revPBE run on TaVC [P3m1] finished: formation energy = -0.56 eV per atom
PBE+D3(BJ) run on NaLiTe₂ [P3m1, trigonal] (remark: doubtful: it includes the strain energy of another functional's geometry) finished: formation energy = -0.66 eV per atom
rev-vdW-DF2 run on MoVTeSSe2 [P3m1], 1 + 1 superlattice finished: formation energy = -0.65 eV per atom
DFT (PBEsol) run on CoPtCu [Imm2, orthorhombic] finished: total magnetic moment per atom = 0.71 μB/atom
DFT (r2SCAN) run on Th₂Sn₃Bi₃ [R3̄m, rhombohedral], superlattice, 2/2 stacking finished: mean atomic volume = 28.7 Å³ per atom
rSCAN run on CdNiO₂ [P3m1, trigonal] finished: density of states N(E) averaged over approximately E_F ± 0.4 eV = 0.340 states/eV per atom, spin polarisation of the electronic states near the Fermi level = -91.47 %, largest local magnetic moment (spin contribution) = 1.614 μ_B
SCAN run on WSeTe, nanosheet (remark: doubtful) finished: CBM depth below vacuum = 3.97 eV
DFT (PBEsol) run on Mg₃O₂S [P3̄m1, trigonal] (remark: doubtful) finished: hole eff. mass (directional harmonic avg.) = 0.483 m0
DFT (PBEsol) run on MgZnCd₂Te₄ [Pmm2, orthorhombic], superlattice, 1/1 stacking finished: mass density = 5.292 g/cc, mean nearest-neighbor separation = 2.715 Å, unit-cell parameter a = 4.499 Å, unit-cell parameter b = 9.042 Å, c-axis lattice parameter = 6.363 Å, average nearest-neighbor distance around Zn (CN = 4) = 2.651 Å
PBE+D3(BJ) run on Ga₂SeS, nanosheet, 2L, θ = 180°, S atop Ga (remark: doubtful) finished: ionization potential (IP) = 5.47 eV
HSE06@PBE run on Al3Ga3P2As4 [Pmn21], 2 + 2 superlattice finished: theoretical E_g = 2.09 eV
r2SCAN+D4 run on Tl₂Al₂SSe₃ [P3m1, trigonal] finished: theoretical E_g = 1.09 eV